Formula; Space group; System; lab value; Functional; Remark; Result
pyrophanite (manganese metatitanate); -; after r2SCAN+U structural relaxation; -; B3LYP; -; computed E_gap 3.70 eV
bismuth copper selenium oxide; P4/nmm, #129; -; longitudinal speed of sound 3290 m/s (298 K), transverse speed of sound 1900 m/s (298 K), Debye temperature 243 K (298 K, from elastic constants); optB86b-vdW; -; "longitudinal elastic wave velocity 3.81 km s⁻¹; v_T 1.95 km s⁻¹; θ_D 249 K"
Ca3Al2Si3O12; Ia-3d; -; bulk modulus 166.6 GPa (grossular garnet, 300 K, isothermal); HSEsol; -; bulk modulus K 176 GPa
W₅B₂₁; P6₃/m, #176; -; -; r2SCANh; perhaps far from converged in the k-mesh; "aggregate shear modulus 263 GPa; polycrystalline Young's modulus E 611 GPa; Poisson's ratio of a randomly oriented polycrystal 0.161"